Na3Ba2SrAs2P in Amm2; r²SCAN+rVV10 shifted to the HSE06 gap; calculated E_onset − E_g 0.13 eV; energy at which direct absorption first reaches 10 per micrometre 2.29 eV; α_direct at λ = 589 nm 4.8 per μm; ideal solar cell efficiency η (thickness L = 0.5 μm, direct absorption) 25.9 %
Am2Cs5S4ICl8 in #71; r²SCAN+rVV10 shifted to the HSE06 gap; calculated E_onset − E_g 0.06 eV; energy at which direct absorption first reaches 10 per micrometre 1.22 eV; α_direct at λ = 589 nm 2.6 per μm; ideal solar cell efficiency η (thickness L = 0.5 μm, direct absorption) 26.7 %
FeGeOTe in #19; r²SCAN shifted to the HSE06 gap; calculated E_onset − E_g 0.05 eV; energy at which direct absorption first reaches 10 per micrometre 0.90 eV; α_direct at λ = 589 nm 51 per μm; ideal solar cell efficiency η (thickness L = 0.5 μm, direct absorption) 1.1 %
BeEuH4 in #62; r²SCAN shifted to the HSE06 gap; calculated E_onset − E_g 0.00 eV; energy at which direct absorption first reaches 10 per micrometre 1.98 eV; α_direct at λ = 589 nm 22 per μm; ideal solar cell efficiency η (thickness L = 0.5 μm, direct absorption) 25.2 %
BaCsSb in #194; r²SCAN+rVV10 shifted to the HSE06 gap; calculated E_onset − E_g 0.29 eV; energy at which direct absorption first reaches 10 per micrometre 2.01 eV; α_direct at λ = 589 nm 13 per μm; ideal solar cell efficiency η (thickness L = 0.5 μm, direct absorption) 23.8 %
Er2CI2 in #164; r²SCAN+rVV10 shifted to the HSE06 gap (remark: 4f levels left out); calculated E_onset − E_g 0.56 eV; energy at which direct absorption first reaches 10 per micrometre 1.63 eV; α_direct at λ = 589 nm 17 per μm; ideal solar cell efficiency η (thickness L = 0.5 μm, direct absorption) 17.3 %
GaRbSbH in #156; r²SCAN+rVV10 shifted to the HSE06 gap; calculated E_onset − E_g 0.02 eV; energy at which direct absorption first reaches 10 per micrometre 1.88 eV; α_direct at λ = 589 nm 12 per μm; ideal solar cell efficiency η (thickness L = 0.5 μm, direct absorption) 31.9 %
Mn4GeS8 in #22; r²SCAN shifted to the HSE06 gap; calculated E_onset − E_g 0.10 eV; energy at which direct absorption first reaches 10 per micrometre 1.49 eV; α_direct at λ = 589 nm 12 per μm; ideal solar cell efficiency η (thickness L = 0.5 μm, direct absorption) 28.9 %
BiSnK in #186; r²SCAN shifted to the HSE06 gap + SOC; calculated E_onset − E_g 0.17 eV; energy at which direct absorption first reaches 10 per micrometre 1.17 eV; α_direct at λ = 589 nm 39 per μm; ideal solar cell efficiency η (thickness L = 0.5 μm, direct absorption) 0.1 %
NiTi2P3O12 in #167; r²SCAN+U shifted to the HSE06 gap; calculated E_onset − E_g 0.01 eV; energy at which direct absorption first reaches 10 per micrometre 0.54 eV; α_direct at λ = 589 nm 0.00 per μm; ideal solar cell efficiency η (thickness L = 0.5 μm, direct absorption) 4.2 %
NpY2Rb3Te6 in #12; r²SCAN+rVV10 shifted to the HSE06 gap; calculated E_onset − E_g 0.63 eV; energy at which direct absorption first reaches 10 per micrometre 3.04 eV; α_direct at λ = 589 nm 0.00 per μm; ideal solar cell efficiency η (thickness L = 0.5 μm, direct absorption) 11.3 %
CsTmCoS3 in Cmcm; r²SCAN+rVV10 shifted to the HSE06 gap (remark: 4f levels left out); calculated E_onset − E_g 0.05 eV; energy at which direct absorption first reaches 10 per micrometre 2.79 eV; α_direct at λ = 589 nm 0.00 per μm; ideal solar cell efficiency η (thickness L = 0.5 μm, direct absorption) 11.2 %
MnCa5N5 in #57; r²SCAN shifted to the HSE06 gap; calculated E_onset − E_g 0.15 eV; energy at which direct absorption first reaches 10 per micrometre 2.53 eV; α_direct at λ = 589 nm 0.00 per μm; ideal solar cell efficiency η (thickness L = 0.5 μm, direct absorption) 14.5 %
Ce2LiRb3S6 in #12; r²SCAN+rVV10 shifted to the HSE06 gap; calculated E_onset − E_g 0.15 eV; energy at which direct absorption first reaches 10 per micrometre 2.68 eV; α_direct at λ = 589 nm 0.00 per μm; ideal solar cell efficiency η (thickness L = 0.5 μm, direct absorption) 10.2 %
C7H10N6O8S in #2; r²SCAN+rVV10 shifted to the HSE06 gap; calculated E_onset − E_g 0.06 eV; energy at which direct absorption first reaches 10 per micrometre 2.95 eV; α_direct at λ = 589 nm 0.00 per μm; ideal solar cell efficiency η (thickness L = 0.5 μm, direct absorption) 8.7 %
V5O9 in #1; r²SCAN+U shifted to the HSE06 gap; calculated E_onset − E_g 0.08 eV; energy at which direct absorption first reaches 10 per micrometre 1.70 eV; α_direct at λ = 589 nm 29 per μm; ideal solar cell efficiency η (thickness L = 0.5 μm, direct absorption) 30.1 %